Computed values

La3IrAs [Cmcm]
functional: r²SCAN+rVV10
nearest neighbours (La–Ir): 2.82 Å
nearest neighbours (La–As): 3.10 Å

PdPtCuIn [Pmmm]
functional: r2SCAN meta-GGA
nearest neighbours (Pd–In): 2.74 Å
nearest neighbours (Pt–Cu): 2.74 Å

Co2PdZn8 [Immm]
functional: r2SCAN meta-GGA
nearest neighbours (Co–Zn): 2.48 Å
nearest neighbours (Zn–Zn): 2.49 Å
nearest neighbours (Pd–Zn): 2.57 Å

C16H16N2O4S [P21]
functional: r²SCAN+rVV10
nearest neighbours (H–N): 1.02 Å
nearest neighbours (C–H): 1.08 Å
nearest neighbours (O–N): 1.23 Å
nearest neighbours (C–O): 1.24 Å
nearest neighbours (C–C): 1.38 Å
nearest neighbours (O–S): 1.49 Å

SrAl2Ge2 [P-3m1]
functional: r2SCAN meta-GGA
nearest neighbours (Al–Ge): 2.56 Å
nearest neighbours (Sr–Ge): 3.18 Å

Ag5AsSe4Cl2 [Amm2]
functional: r²SCAN+rVV10
nearest neighbours (As–Se): 2.35 Å
nearest neighbours (Ag–Se): 2.59 Å
nearest neighbours (Ag–Cl): 2.62 Å

Mn3In2F8 [C2/m]
functional: r²SCAN+U+rVV10
nearest neighbours (Mn–F): 2.10 Å
nearest neighbours (In–F): 2.38 Å

La2TaS6 [P21/c]
functional: r2SCAN meta-GGA
nearest neighbours (Ta–S): 2.42 Å
nearest neighbours (La–S): 2.91 Å